Calculated properties

MgLa2Zn4Si3 [#21], Al_Zn center (site 1 of 3), on 1 of 12 sublattice sites by DFT (PBEsol) => energy of substitution 0.23 eV
Ca3Al2P4 [#15], Ga_Al center, on 1 of 8 sublattice sites by DFT (PBEsol) => energy of substitution 0.55 eV
ZnAl5S8 [F-43m], Se substituting for S (next to 3 Al and 1 Zn), 1 in 32 by r2SCAN meta-GGA => energy of substitution 0.61 eV
Ag2CdGeS4 [#33], Ga_Cd center, on 1 of 4 sublattice sites by DFT (PBEsol) => energy of substitution 0.64 eV
Ba2Ti13O22 [#64], S_O center (site 5 of 7), on 1 of 44 sublattice sites by BEEF-vdW => energy of substitution 4.08 eV
SnO2, In substituting for Sn in a sheet, 1 in 12 by DFT (PBEsol) => energy of substitution 2.48 eV
CuIn2Bi2 [C2/c], Cd substituting for In, 1 in 12 by DFT (PBEsol) => energy of substitution 0.12 eV
enargite-type Cu3SbS4, Mg_Cu center (site 1 of 2), on 1 of 12 sublattice sites by PET-OMat-S (machine-learned potential) => energy of substitution -1.78 eV